formula & space group & system & functional & remark & result \\
\hline
tetragonal Ba$_{2}$Ag & I4/mmm & - & BLYP & doubtful: it relaxed to a cell whose proportions differ from the given one's by over 8% & electronic density of states near the Fermi level (within about 0.2 eV) 0.945 states/eV per atom; average Fermi velocity 4.048 10⁵ m/s; VRH shear modulus G 9.51 GPa; Young's modulus (Voigt–Reuss–Hill average) 24.97 GPa; elastic modulus C$_{11}$ 36.89 GPa; elastic modulus C$_{12}$ 15.45 GPa \\
GaAl3AsSb3 & R3m & - & DFT-PBEsol & - & volume per atom 27.4 Å3/atom \\
ZrWS2Te2 & P3m1 & - & r2SCAN+rVV10 & without LO-TO splitting & highest Γ-point phonon frequency 369 cm⁻¹ \\
LaOsH6 & R-3m & - & DFT-PBEsol & - & volume per atom 8.8 Å3/atom \\
rhombohedral Mg$_{2}$CdTeO$_{6}$ & R3 & - & hybrid DFT (HSE06) & doubtful: it includes the strain energy of another functional's geometry & formation energy -1.81 eV/atom \\
cubic V$_{4}$Fe$_{3}$W & Im$\bar{3}$m & - & DFT-PBEsol & - & enthalpy of mixing ΔH$_{mix}$ from the Pm$\bar{3}$m end members VW and VFe 31.02 meV/atom; VRH Poisson's ratio 0.320; longitudinal wave velocity of the polycrystalline aggregate 6.185 km s⁻¹; aggregate shear-wave velocity V$_{S}$ 3.182 km s⁻¹; θ$_{D}$ from the mean sound velocity 461.1 K \\
orthorhombic CdSnS$_{2}$ & Amm2 & - & r2SCAN-L & - & electronic density of states near the Fermi level (within about 0.2 eV) 0.156 states/eV per atom; average Fermi velocity 3.590 10⁵ m/s \\
tetragonal Sc$_{3}$Pd$_{2}$Ni & P4/mmm & -1% uniaxial deformation along [110] & DFT (LDA) & - & calculated energy gap 0.00 eV \\
rhombohedral CdTlPSe & R3m & - & GAM & - & volume per atom 30.2 Å3/atom \\
tetragonal SrMgZnGa$_{2}$ & I$\bar{4}$m2 & biaxially strained by +1.5% in the (110) plane & r2SCAN+SOC & - & calculated energy gap 0.00 eV \\
NbAl & P63/mmc & - & MS-B86bl & - & volume per atom 17.3 Å3/atom \\
Si7C & Pmm2 & -0.8% uniaxial strain along [100] & DFT-PBEsol & - & volume per atom 17.0 Å3/atom \\